Simulation summary

adatom of H on the Se face on free-standing monolayer MoSSe (Janus 2H); r²SCAN+rVV10+SOC (remark: the same atoms are lower as another defect; such values missed their lab check); transition level above valence band (+1/0): 0.59 eV; transition level below conduction band (+1/0): 1.01 eV; transition level relative to the vacuum level (+1/0): -5.23 eV; transition level above valence band (0/-1): 1.49 eV; transition level below conduction band (0/-1): 0.11 eV; transition level relative to the vacuum level (0/-1): -4.33 eV
monoclinic ZrO₂ in P2₁/c, #14, Te_O, at the O site with 4 Zr neighbors (average distance 2.21 Å), spin moment 1 μB in the +5 charge state and 0 μB in the +4 charge state, with the +5 charge state in a metastable structure; DD-r²SCAN (remark: it has rearranged away from the named sites; one charge is never the lowest (negative U); an unsure charge correction); transition level above valence band (+5/+4): 1.20 eV; transition level below conduction band (+5/+4): 4.81 eV